Computed values

1. monoclinic CaLaNiTaO6 in P2_1: r2SCAN+U mean atomic volume 12.3 A^3/atom
2. monoclinic LiCuAlBS4 in Pc: r²SCAN mean atomic volume 16.7 A^3/atom
3. monoclinic K2Sc6Se6S3 in P2/m: r²SCAN formation energy -1.97 eV per atom
4. Sc17Zr18Mo in P312: GGA-PBEsol modulus of rigidity 28 GPa, Young's modulus 75 GPa
5. trigonal Ge3Si (11-20) surface in P3m1: r2SCAN+rVV10 surface energy 1.26 J/m2
6. PbCdI4 in I41/a, (100) surface: r2SCAN+rVV10 surface energy 0.21 J/m2
7. cubic SnSe2 in Fd-3m: r2SCAN+rVV10 theoretical density 5.73 g/cm^3, energy relative to competing phases 6 meV atom⁻¹, E_coh per atom 3.37 eV per atom; vs measured: SnSe2 (P-3m1): cohesive energy 3.03 eV per atom (heats of formation); SnSe2 (trigonal, P-3m1): density 6.01 g/cm³
8. monoclinic PdInTe4 in C2/c: r2SCAN+rVV10 mean atomic volume 27.2 A^3/atom